Computed values

Calculations on a (110) slab of orthorhombic B2NP (Pmc2_1, No. 26) (t_film = 5.0 Å) with r2SCAN yield an ionization potential (IP) of 5.52 eV.
With HSE06, we obtain for a (100) slab of monoclinic ordered Cd0.2Hg0.4Zn0.4Te (C2, No. 5) (t_film = 15.0 Å) an ionization potential (IP) of 5.83 eV.
Calculations on a (010) slab of monoclinic Cd2OS (Cm, No. 8) (t_film = 7.7 Å) with HSE06 yield an ionization potential (IP) of 6.48 eV.
Calculations on the (11-20) surface of MgBeZnTe3 (P3m1) (8.5 Å film) with MS0 yield an ionization potential (IP) of 5.67 eV.
Calculations on a (010) slab of monoclinic BeZn3SeTe3 (Cm, No. 8) (t_film = 8.3 Å) with r2SCAN yield an ionization potential (IP) of 5.64 eV.
Calculations on a (010) slab of monoclinic YMoN3 (P2_1/m, No. 11) (t_film = 7.3 Å) with LDA yield an ionization potential (IP) of 4.32 eV.
Calculations on a nanosheet of 2H-tungsten(IV) telluride (2 layers thick) with LDA yield an ionization potential (IP) of 4.96 eV.
With PBEsol, we obtain for a (010) slab of orthorhombic Ag2Au2AsF (Fdd2, No. 43) (t_film = 3.6 Å) an ionization potential (IP) of 5.04 eV.
Calculations on a nanosheet of monoclinic Cu2HfSe3 (P2_1/m, No. 11) (2 layers thick) with HLE17 yield an ionization potential (IP) of 6.45 eV.
With PBEsol, we obtain for a (100) slab of orthorhombic Cs2SnBrI3 (Immm, No. 71) (t_film = 14.4 Å) an ionization potential (IP) of 4.48 eV.
Calculations on a (100) slab of tetragonal AuTlS2 (P4/mbm, No. 127) (t_film = 14.8 Å) with PBEsol yield an ionization potential (IP) of 5.13 eV.
Calculations on a (010) slab of monoclinic SnSi6C (Cm, No. 8) (t_film = 3.6 Å) with TM yield an ionization potential (IP) of 4.78 eV.
Calculations on a nanosheet of monoclinic TeSe2 (C2/m, No. 12) (3 layers thick) with HSE06+D3 yield an ionization potential (IP) of 5.35 eV.
Calculations on a (010) slab of monoclinic Pb4SnSe2Te3 (C2/m, No. 12) (t_film = 8.9 Å) with HISS yield an ionization potential (IP) of 5.14 eV.
Calculations on the (100) surface of SrScIn (P4/nmm) (4.9 Å film) with r2SCAN yield an ionization potential (IP) of 2.48 eV.
Calculations on a (100) slab of triclinic Na3LiWO5 (P-1, No. 2) (t_film = 10.4 Å) with r2SCAN yield an ionization potential (IP) of 3.48 eV.
With HSEsol, we obtain for a (100) slab of K2NiF4-type calcium orthosilicate (I4/mmm, No. 139) (t_film = 5.3 Å) an ionization potential (IP) of 4.81 eV.
With HSE06, we obtain for the (10-10) surface of Al3PAs2 (P63mc) (10.3 Å film) an ionization potential (IP) of 5.84 eV.
With LDA, we obtain for the (010) surface of CaLaCuTe3 (P21/m) (8.6 Å film) an ionization potential (IP) of 4.82 eV.
Calculations on a nanosheet of 1T-hafnium(IV) sulfide (P-3m1, No. 164) (2 layers thick) with PBE0@PBE yield an ionization potential (IP) of 7.27 eV.
Calculations on a (11-20) slab of rhombohedral ordered In0.25Al0.75Sb (R3m, No. 160) (t_film = 8.8 Å) with HSE06 yield an ionization potential (IP) of 5.19 eV.
Calculations on the (0001) surface of Mg3V2O8 (R-3m) (13.7 Å film) with r2SCAN yield an ionization potential (IP) of 7.16 eV.
Calculations on a (101) slab of tetragonal Ba3In2O4S2 (I4/mmm, No. 139) (t_film = 4.2 Å) with r2SCAN+D3(BJ)-ATM yield an ionization potential (IP) of 5.02 eV.
With HSE06, we obtain for a (010) slab of orthorhombic CuGeNO (Pmc2_1, No. 26) (t_film = 13.5 Å) an ionization potential (IP) of 6.42 eV.
As measured, LiI (Fm-3m) has an ionisation energy of 7.3 eV (photoemission threshold). With LDA, we obtain for a (110) slab of cubic lithium iodide (LiI) (Fm-3m, No. 225) (t_film = 6.3 Å) an ionization potential (IP) of 5.72 eV.
With WC, we obtain for a (001) slab of cubic cadmium hexafluorozirconate (CdZrF6) (Fm-3m, No. 225) (t_film = 4.2 Å) an ionization potential (IP) of 8.92 eV.
With r2SCAN, we obtain for a (110) slab of triclinic ScSeS (P-1, No. 2) (t_film = 11.5 Å) an ionization potential (IP) of 6.19 eV.
With PBEsol, we obtain for a (11-20) slab of rhombohedral NiGeO3 (R-3, No. 148) (t_film = 7.4 Å) an ionization potential (IP) of 6.31 eV.
With PBEsol, we obtain for a (001) slab of tetragonal Rb4OBr2 (I4/mmm, No. 139) (t_film = 8.5 Å) an ionization potential (IP) of 2.48 eV.
Calculations on a (111)-cut slab of Fr2PtI6 (~13 Å thick, indexed on the ordered crystal's axes) with mBEEF yield an ionization potential (IP) of 5.92 eV.
Calculations on the (100) surface of InCrO3 (Pnma) (10.7 Å film) with r2SCAN+rVV10 (remark: not the ground state) yield an ionization potential (IP) of 5.24 eV.
With WC, we obtain for a neutral vacant selenium site in a sheet of boron monoselenide (BSe) (36 atoms/cell) an ionization potential (IP) of 4.51 eV.